First-principles data

compound & system & method & remark & segregation energy from its most stable site in bulk CuAl2 (negative if bound) [eV] \\
\hline
interstitial O at the asymmetric 31° grain boundary (-5 -3 4)/(-3 2 1) in θ-CuAl2 & site ranked 1 of 88 from the most stable by a learned potential, 0.91 solute atoms per nm² & RPBE & not checked against measurements & -0.31 \\